Calculated properties

Ti2VC2Si (space group P-6m2) was studied in PET-MAD-S 1.6 (machine-learned potential), where its formation energy equals -0.86 eV/atom.
Ta2BP (space group P63/mmc) was studied in DFT (r2SCAN), where its formation energy equals -0.93 eV/atom.
niobium monotelluride (NbTe) (space group P6_3/mmc, No. 194) was studied in RPA@r²SCAN, where its formation energy equals -0.26 eV/atom.
Within SevenNet-l3i5 (machine-learned potential), MgPtP (space group P-6m2) is found to have a formation energy of -0.66 eV/atom.
Cu3Sn4 (space group C2/m) was studied in DFT (LDA) (remark: doubtful: it includes the strain energy of another functional's geometry), where its formation energy equals -0.01 eV/atom.
Within PET-OMat-S (machine-learned potential), NbWSnP (space group Imm2, No. 44) is found to have a formation energy of -0.12 eV/atom.
Within DFT (LDA), As4Se7 (space group P-1, No. 2) (remark: doubtful: it includes the strain energy of another functional's geometry) is found to have a formation energy of 0.08 eV/atom.
ordered Mg0.5Cd0.5Se0.75Te0.25 (space group Pm, No. 6) was studied in SCAN (remark: doubtful: it includes the strain energy of another functional's geometry), where its formation energy equals -0.98 eV/atom.
Within TM, Ag3P11 (space group Cm, No. 8) is found to have a formation energy of 0.04 eV/atom.
ordered Hf0.5Ti0.5SiC2 (space group P3m1, No. 156) was studied in r²SCAN+D3(BJ), where its formation energy equals -0.19 eV/atom.
Within hybrid DFT (HSE06), Mo8NbW (space group P-1, No. 2) is found to have a formation energy of -0.05 eV/atom.
Within PET-MAD-S 1.6 (machine-learned potential), ScIn2AlN4 (space group Amm2) is found to have a formation energy of -0.86 eV/atom.
ordered YSi0.75Ge0.25 (space group Cm, No. 8) was studied in revTPSS (remark: doubtful: it includes the strain energy of another functional's geometry), where its formation energy equals -0.99 eV/atom.
Ga5AlP3N3 (space group P3m1) was studied in DFT (r2SCAN), where its formation energy equals -0.35 eV/atom.
Sc4AsSe3 (space group Cmmm, No. 65) was studied in vdW-DF2, where its formation energy equals -1.52 eV/atom.
ZrPbTe (space group P4/nmm) was studied in DFT-PBEsol, where its formation energy equals -0.53 eV/atom.
Within hybrid DFT (HSE06), CuCd2AlS4 (space group I-4, No. 82) is found to have a formation energy of -0.88 eV/atom.
YRhBC (space group P4/nmm, No. 129) was studied in SOGGA11, where its formation energy equals -0.70 eV/atom.
CrRh (space group Pmma, No. 51) was studied in hybrid DFT (HSE06), where its formation energy equals 0.51 eV/atom.
Within PET-MAD-S 1.6 (machine-learned potential), SrPt4Ag (space group F-43m, No. 216) is found to have a formation energy of -0.55 eV/atom.
Within PET-OMAD-S+D3(BJ) (machine-learned potential), NaLi2BN2 (space group I4/mmm) is found to have a formation energy of -0.87 eV/atom.
Within DFT (LDA), Ca2Cu (space group I4/mmm, No. 139) is found to have a formation energy of -0.04 eV/atom.
ordered Cd0.5Zn0.5Se0.25Te0.75 (space group Cm, No. 8) was studied in DFT (LDA) (remark: doubtful: it includes the strain energy of another functional's geometry), where its formation energy equals -0.39 eV/atom.
Within DFT-PBEsol, ordered AlP0.75As0.25 (space group I-42m, No. 121) is found to have a formation energy of -0.54 eV/atom.